Computed values

r2SCAN on HSE06 geometries gives the Ti_{Hf}–Zr_{Hf} center in ferroelectric orthorhombic hafnium oxide (charge +1, spin 1/2, about C1 symmetry, nucleus: Hf with 7 O at 2.09 to 2.23 Å, 2.14 Å from the atom with the most spin) (remark: hardly checked against measurements for such a metal; a lower, rearranged state exists; the electron may be partly the host's own; the isotropic part lacks core polarization) an A_iso(¹⁷⁷Hf) of -17.4 MHz and an axial part (A∥ − A_iso)/2 of the ¹⁷⁷Hf hyperfine tensor of -0.51 MHz.